Formula & Symmetry & Case & Method & Result \\
\hline
hexagonal gallium nitride & - & (B(Ga) + Ga(i)) complex, charge 0, spin 1/2, about Cs symmetry, nucleus: Ga with 3 N at 1.94 to 1.95 Å and 1 B at 2.00 Å, 2.99 Å from the atom with the most spin & HSE & quadrupole coupling eQVzz/h of ⁶⁹Ga -14.7 MHz; field-gradient asymmetry η 0.34; net spin on the atom (in its Voronoi cell) 0.101 electrons; net s spin on the atom (in its PAW sphere) 0.037 electrons; net p spin on the atom (in its PAW sphere) 0.068 electrons; net d spin on the atom (in its PAW sphere) 0.008 electrons \\
beta-gallium(III) oxide & C2/m, no. 12 & (Be(Ga) + Ti(Ga)) complex, charge +1, spin 1/2, on the Ga site with 4 O at a mean 1.84 Å and the Ga site with 6 O at a mean 2.00 Å, about Cs symmetry, nucleus: Ga with 6 O at 1.94 to 2.10 Å, 4.18 Å from the atom with the most spin, mean of 2 alike & HSE & quadrupole coupling eQVzz/h of ⁶⁹Ga 9.11 MHz; field-gradient asymmetry η 0.56; net spin on the atom (in its Voronoi cell) 0.000 electrons \\